{"formula": "hexagonal BaKSb", "sg": "P6̄2m", "xc": "AM05", "computed smallest direct gap [eV]": 0.707}
{"formula": "monoclinic SSe₅Zr₃", "sg": "Cm", "xc": "MGGAC", "computed smallest direct gap [eV]": 1.136}
{"formula": "orthorhombic Ag₂RaSe₄Si", "sg": "I222", "xc": "HSE06", "computed smallest direct gap [eV]": 1.951, "hole mass (harmonic mean over directions) [m_e]": 0.393}
{"formula": "NaLiBeGeSe4", "sg": "I-4", "case": "-0.5% uniaxial strain along [001]", "xc": "vdW-DF3-opt1", "computed smallest direct gap [eV]": 2.335}
{"formula": "hexagonal BaO (barium oxide)", "sg": "P6₃mc", "xc": "HSE06", "computed smallest direct gap [eV]": 3.807, "expt.": "BaO (NaCl type, Fm-3m): smallest direct gap 3.98 eV (single crystal, 2 K, direct gap at X point)"}
{"formula": "rhombohedral CaI₆KNaSr", "sg": "R3", "xc": "HSE06", "computed smallest direct gap [eV]": 5.205}
{"formula": "cubic FeGeRuZr", "sg": "F4̄3m", "xc": "HSE06", "computed smallest direct gap [eV]": 1.442, "median energy of the optical transitions [eV]": 3.959}
{"formula": "monoclinic AuBiTe", "sg": "C2/c", "xc": "HISS", "computed smallest direct gap [eV]": 1.009, "hole mass (harmonic mean over directions) [m_e]": 0.349}
{"formula": "CdI2-type silicon disulfide", "xc": "HSE12s", "computed smallest direct gap [eV]": 2.861}
{"formula": "monoclinic Be₃Cd₅S₇Te", "sg": "Cm", "xc": "M11", "computed smallest direct gap [eV]": 7.008, "median energy of the optical transitions [eV]": 11.83}
{"formula": "trigonal Hg₃S₆Te₂Zn₅", "sg": "P3m1", "case": "-0.5% [0001] uniaxial strain", "xc": "revPBE0", "computed smallest direct gap [eV]": 1.330, "energy relative to the unstrained cell [meV/atom]": 0.168, "uniaxial stress, positive in tension [GPa]": -0.445}
{"formula": "β-cristobalite-type germanium dioxide", "sg": "I4̄2d", "xc": "HSE06", "computed smallest direct gap [eV]": 5.991, "shear modulus (Hill average) [GPa]": 20.46, "Young's modulus (Hill average) [GPa]": 49.63, "elastic constant C11 [GPa]": 65.96, "elastic constant C12 [GPa]": -8.59, "elastic constant C13 [GPa]": 23.61, "expt.": "GeO2 (amorphous, glass): Young's modulus 43.3 GPa; GeO2 (amorphous, vitreous): shear modulus 18.1 GPa (298 K); GeO2 (rutile, P42/mnm): band gap 4.6 eV"}